Calculated properties

r2SCAN meta-GGA predicts that GaB₂P₂Sb (P3m1) (at 10 gigapascals) has a lowest q = 0 optical phonon frequency ν_opt (minus sign if imaginary) of 81.97 cm⁻¹.